With LAK on r2SCAN geometries, we obtain for an O atom (bonded to 3 Ga; 2.57 Å from the defect) at an O vacancy (charge +2; the missing O was bonded to 2 Ga and 2 Zn; nearest metals Zn at 2.1 Å, Ga at 2.3 Å, Ga at 2.4 Å, Zn at 2.4 Å and Ga at 2.9 Å) in amorphous InGaZnO4 with a low mass density of 5.53 g cm⁻³ (remark: such values missed their lab check; a learned potential made the glass) a ¹⁷O quadrupolar coupling constant C_Q of 5.99 MHz.
With HSE06 on r2SCAN geometries, we obtain for an O atom (neighbours Ga at 1.84 Å (which has 4 O), Zn at 1.95 Å (4 O), Zn at 1.95 Å (4 O), Zn at 2.41 Å (4 O); 2.58 Å from the defect) at an O vacancy holding one H (charge +1; as H on metal; the missing O was bonded to 1 In and 2 Zn; nearest metals Zn at 1.8 Å, Zn at 1.9 Å, In at 2.8 Å, Zn at 2.8 Å and Zn at 3.3 Å) in amorphous mixed oxide of indium, gallium and zinc in the atomic proportions 1:1:2 (remark: such values missed their lab check; a learned potential made the glass) a ¹⁷O quadrupolar coupling constant C_Q of 3.63 MHz and a η (EFG) of 0.58.